Calculated properties

Q: What does r2SCAN give for lead(II) zirconate (PbZrO₃) in P2₁/m, monoclinic (+1.2% strain applied along the [010] axis) (remark: doubtful)?
A: The CBM effective mass is 0.67 mₑ.

Q: What does rev-vdW-DF2 give for Co1 I3 in C2/m, monoclinic (-0.8% strain applied along the [010] axis) (remark: doubtful)?
A: The CBM effective mass is 1.11 mₑ.

Q: What does BLYP give for Sc2PbZrO6 in R3?
A: The CBM effective mass is 1.55 mₑ.

Task: estimate the mBEEF result for La1 O4 Rb2 Y1 in P2/m, monoclinic.
Answer: CBM effective mass 0.67 mₑ